DFT results

According to r2SCAN+rVV10, trigonal LiTl2RhCl6 (P-3m1) has an energy spacing of the two uppermost valence bands of 0.00 eV.
According to r2SCAN+rVV10, orthorhombic NaTlSe (Pnma) has an energy spacing of the two uppermost valence bands of 0.42 eV.